Calculated properties

Within r2SCAN+rVV10, Nb on the Zn site in ZnTe (zinc telluride) (remark: the spin is unsure) is found to have an unpaired electron number in the q = +1 state of 2, an unpaired electron number in the q = 0 state of 3, an unpaired electron number in the q = -1 state of 4, a local magnetic moment on the Nb atom in charge state +1, within its PAW sphere of 1.45 μ_B, a local magnetic moment on the Nb atom in charge state 0, within its PAW sphere of 1.86 μ_B and a local magnetic moment on the Nb atom in charge state -1, within its PAW sphere of 2.16 μ_B.